- PtMgSr in P4/nmm: r²SCAN ΔH_f -0.8 eV per atom
- ScNa3I4Br2 in C2: r2SCAN+rVV10 ΔH_f -1.6 eV per atom